Compound, Case, Functional, Remark, Mean energy of the minority-spin Cd p level in the conduction band (above the valence band edge) [eV], Bottom of the minority-spin Cd p level in the conduction band (above the valence band edge) [eV], Top of the minority-spin Cd p level in the conduction band (above the valence band edge) [eV], Filling of the minority-spin Cd p level in the conduction band [%], Share on Cd of the minority-spin Cd p level in the conduction band [%]
F-43m 3C-SiC with Cd impurities filling 3.12% of the C sites (N_Cd = 1.5×10²¹ cm⁻³), "regularly spaced neutral dopants, constrained to the pristine r2SCAN cell, no SO coupling", TASK on r²SCAN geometries, not checked against measurements; its carriers are neither clearly free nor bound, 2.85, 2.69, 3.12, 0.0, 29